Computed values

With optB88-vdW, we obtain for orthorhombic TiBa$_{2}$OS$_{3}$ (Immm, #71) (remark: doubtful) an effective mass of electrons of 0.96 m₀.
Calculations on rhombohedral SrSbH (R3m, #160) with GLLB-SC yield an effective mass of electrons of 0.38 m₀.
Calculations on monoclinic CdKClBr$_{2}$ (P2$_{1}$/m, #11) with r2SCAN yield an effective mass of electrons of 0.41 m₀.
With LDA, we obtain for trigonal rubidium cadmium indium bromide (RbCdInBr$_{6}$) (P312, #149) an effective mass of electrons of 0.45 m₀.
Calculations on rhombohedral Zn$_{3}$S$_{2}$Te (R3m, #160) with r2SCAN yield an effective mass of electrons of 0.17 m₀.
Calculations on rhombohedral Al$_{2}$In$_{3}$PAs$_{4}$ (R3m, #160) with mTASK yield an effective mass of electrons of 0.11 m₀.
With vdW-DF-cx, we obtain for monoclinic potassium thorium tin sulfide (K$_{2}$ThSnS$_{4}$) (P2/m, #10) an effective mass of electrons of 0.93 m₀.
Calculations on monoclinic AuCsTe$_{2}$Se (C2/c, #15) with r2SCAN yield an effective mass of electrons of 0.87 m₀.
With rVV10, we obtain for rhombohedral Sc$_{3}$SbSe$_{2}$Te$_{4}$ (R3m, #160) an effective mass of electrons of 0.78 m₀.
Calculations on trigonal rubidium sodium rhodium hydride (Rb$_{2}$NaRhH$_{6}$) (P-3m1, #164) with r2SCAN yield an effective mass of electrons of 0.95 m₀.
With r2SCAN+rVV10, we obtain for monoclinic Ge$_{2}$PtSe$_{3}$S$_{3}$ (Cm, #8) an effective mass of electrons of 0.45 m₀.
With mBJ, we obtain for monoclinic AlGe$_{3}$C$_{3}$N (Pm, #6) an effective mass of electrons of 0.43 m₀.